| Crystal | Symmetry | Case | Method | Result |
|---|---|---|---|---|
| PbSrHfSnO₆ | No. 47 | 9 GPa | HSE06@PBE | calculated lowest direct band-gap energy E_dir 4.795 eV |
| CoNiSn₂ | No. 164 | - | GGA-PBEsol | calculated VBM–CBM gap 0.00 eV |